Formula & Symmetry & Theory & Remark & Result \\
\hline
Nb$_2$V$_3$Si$_4$ & No. 14 & DFT-r2SCAN & - & elastic constant (C46) -7.1 GPa \\
Ta$_3$MoGa$_2$C$_2$ & No. 156 & DFT-r2SCAN & metallic, and in good metals electrons carry most of the heat & electronic thermal conductivity by Wiedemann Franz at 300 K 27 W/(m K); bulk over shear modulus 1.80; longitudinal sound speed 5.50 km/s; transverse sound speed 3.11 km/s; mean sound speed 3.46 km/s; Debye temperature 427 K; minimum lattice thermal conductivity 1.1 W/(m K) \\